amorphous SiO2 surface with 4.1 OH groups per square nanometer, reaction (O)2GaMe* + H2O → (O)2Ga(OH)* + CH4 (co-reactant's ligand exchange; following O-H* + GaMe3 → O-GaMe2* + CH4 and then O-H* + O-GaMe2* → (O)2GaMe* + CH4; the grafted Ga is bonded to two O of the surface), 1.45 nm² supercell by transition-state theory on HSE06-D3(BJ)//r²SCAN+rVV10 with a CCSD(T) cluster correction (remark: r2SCAN+rVV10 missed its lab check on barriers; one patch of a glass that a learned potential made) -> log10 of the barrier-crossing rate in s⁻¹ per vacant site from the gas phase at 200 °C and 1 Torr -6.3, log10 of the barrier-crossing rate in s⁻¹ per vacant site from the gas phase at 300 °C and 1 Torr -4.8, log10 of the barrier-crossing rate in s⁻¹ per vacant site from the gas phase at 400 °C and 1 Torr -3.7, base-10 log of the elementary-step rate constant, in s⁻¹, from the adsorbed initial state at 100 °C -10.9, base-10 log of the elementary-step rate constant, in s⁻¹, from the adsorbed initial state at 200 °C -5.8, base-10 log of the elementary-step rate constant, in s⁻¹, from the adsorbed initial state at 300 °C -2.6
Ge(100)-(2×1), with one H on each dimer atom, etch step (*Ge)2(*GeH)Ge(OH) + HF(g) → (*Ge)(*GeH)GeF(OH) + *GeH (HF breaking the Ge-Ge back bond), 1.28 nm² cell by transition-state theory on HSE06-D3(BJ)//r²SCAN+rVV10 with a ωB97M-V cluster correction (remark: r2SCAN+rVV10 missed its lab check on barriers) -> log₁₀ of the barrier-crossing rate (s⁻¹ per free site) from the gas phase at 25 °C and 1 Torr -20.2, log₁₀ of the barrier-crossing rate (s⁻¹ per free site) from the gas phase at 250 °C and 1 Torr -10.5, log₁₀ of the barrier-crossing rate (s⁻¹ per free site) from the gas phase at 600 °C and 1 Torr -5.3, log base 10 of the per-second reaction rate constant of the adsorbed species at 25 °C -19.4, log base 10 of the per-second reaction rate constant of the adsorbed species at 250 °C -5.8, log base 10 of the per-second reaction rate constant of the adsorbed species at 600 °C 1.5